{"compound": "Ba3Lu4O9", "space_group": "R32", "method": "DFT-PBEsol", "incompressibility [GPa]": 117}
{"compound": "Cs2KRhCl6", "space_group": "Fm-3m", "method": "DFT-PBEsol", "incompressibility [GPa]": 21}
{"compound": "TaMo4N5", "space_group": "Amm2", "method": "MACE-MPA-0 (machine-learned potential)", "incompressibility [GPa]": 407}
{"compound": "Co3 Ga3 Mn3 Nb2 Ta1", "space_group": "#44", "method": "DFT-r2SCAN", "incompressibility [GPa]": 226}
{"compound": "C1 Ge1 Hf1 Zr1", "space_group": "#187", "method": "MACE-MPA-0 (machine-learned potential)", "incompressibility [GPa]": 163}
{"compound": "Al1 As1 In3 Sb3", "space_group": "#8", "method": "DFT-PBEsol", "incompressibility [GPa]": 48}
{"compound": "Cu1 Pt1 Y2", "space_group": "#38", "method": "PET-OMAD-S (machine-learned potential)", "incompressibility [GPa]": 87}
{"compound": "MgCdGe2P3As", "space_group": "P1", "method": "DFT-PBEsol", "incompressibility [GPa]": 68}
{"compound": "C1 Mo1 N2 Nb3", "space_group": "#71", "method": "MACE-MPA-0 (machine-learned potential)", "incompressibility [GPa]": 280}
{"compound": "Bi1 Pt1 Te1", "space_group": "#31", "method": "MACE-MPA-0 (machine-learned potential)", "incompressibility [GPa]": 82}
{"compound": "Fr2 K6 Se1 Te3", "space_group": "#42", "method": "PET-MAD-S 1.6 (machine-learned potential)", "incompressibility [GPa]": 13}
{"compound": "AgInSnTe4", "space_group": "I-4", "method": "DFT (LDA)", "incompressibility [GPa]": 33}
{"compound": "Cs1 H2 P1", "space_group": "#8", "method": "DFT-PBEsol", "incompressibility [GPa]": 13}
{"compound": "Cd1 I4 Nb1", "space_group": "#12", "method": "rVV10", "incompressibility [GPa]": 21}
{"compound": "Ga5P4Sb", "space_group": "I-4", "method": "PET-OMat-S (machine-learned potential)", "incompressibility [GPa]": 66}
{"compound": "Nb1 Ru1 Ta1", "space_group": "#107", "method": "PET-MAD-S 1.6 (machine-learned potential)", "incompressibility [GPa]": 189}